Simulation summary

r²SCAN predicts that an In atom (bonded to 5 O; to 6 O without the defect; 3.86 Å from the defect) at interstitial H (charge -1; as a hydroxyl; nearest metals Ga at 2.3 Å, Ga at 2.4 Å, Ga at 3.0 Å, Ga at 3.0 Å and Ga at 3.1 Å) in amorphous InGaZnO4 of low density (5.53 g/cm³) (remark: not checked against measurements; a learned potential made the glass; metals trap two of the electrons, and in HSE06 such forms are almost never as stable as charge +1; includes a lasting rearrangement of the glass; without the cell's charged background, about 0.2 eV higher per unit of positive charge; with the core hole its sign may differ) has an initial-state In 1s binding energy relative to the average for indium in the defect-free film of 0.53 eV and an initial-state In 1s core-level shift (CLS) from the same atom's binding energy in the pristine structure of 0.39 eV.